Crystal, Space group, Theory, Result
Cd2GeSiAs4, I-4, r2SCAN+rVV10, energy separation between the two highest valence bands 0.15 eV
Ca2Pt3Si5, Ibam, r2SCAN, optical absorption per unit volume of a small spherical particle in water between 400 and 700 nm 18 μm²/μm³; optical absorption per unit volume of a small spherical particle in water between 700 and 1350 nm 6.6 μm²/μm³
HfFePt2, P4/mmm, r2SCAN, bulk elastic modulus 205 GPa
La2CuRhO6, P-1, r2SCAN+U, computed E_CBM − E_VBM in the gapped spin channel 2.06 eV